HSE predicts that a Ga-on-N antisite defect in wurtzite GaN (charge +3, spin 1/2, about Cs symmetry, nucleus: Ga with 3 N at 1.85 to 1.99 Å and 1 Ga at 2.39 Å, 2.39 Å from the atom with the most spin, mean of 2 alike) (remark: this charge is never the stable one) has a ⁶⁹Ga nuclear quadrupole coupling eQV_zz/h of 76.0 MHz, an EFG asymmetry parameter η of 0.70, a Voronoi spin population of the atom of 0.060 electrons, an integrated s spin density inside the atomic PAW sphere of 0.003 electrons, a l = 1 component of the spin population in the atom's PAW sphere of 0.026 electrons and a d-orbital spin population in the atom's PAW sphere of 0.004 electrons.
r2SCAN on HSE06 geometries gives a pair made of C at the O position and N at the O position in β-Ga2O3 (charge 0, spin 1/2, on the O site with 3 Ga at a mean 1.87 Å and the O site with 3 Ga at a mean 1.87 Å, about Cs symmetry, nucleus: Ga with 3 O at 1.83 to 1.84 Å and 1 N at 1.97 Å, 2.75 Å from the atom with the most spin, mean of 2 alike) (remark: this charge is never the stable one) a ⁶⁹Ga nuclear quadrupole coupling eQV_zz/h of -18.2 MHz and a Voronoi spin population of the atom of 0.024 electrons.
PBEsol on HSE06 geometries predicts that a pair made of Li at the Zn position and the O vacancy in InGaZnO4 (P2/m, #10) (Ga and Zn ordered in rows, charge 0, spin 1/2, on the O site with 3 In and 1 Zn at a mean 2.12 Å, about Cs symmetry, nucleus: Ga with 5 O at 1.86 to 2.14 Å, 3.61 Å from the atom with the most spin, mean of 2 alike) (remark: this charge is never the stable one) has a ⁶⁹Ga nuclear quadrupole coupling eQV_zz/h of 13.0 MHz and a Voronoi spin population of the atom of 0.007 electrons.